{"formula": "Al1 Sb1", "sg": "F-43m", "case": "lattice Al atom given an initial recoil energy, single 11.9 eV recoil event in a 144-atom cell at 0 K, 4-fold Sb coordination, launched ~3° from [110] and 38° from the vector to a bonded neighbour, initial line of flight passing 0.2 Å from the Al atom 4.4 Å ahead", "xc": "DFT (r2SCAN)", "remark": "not checked against measurements", "max. PE over trajectory frames (perfect lattice taken as zero) [eV]": 9.80}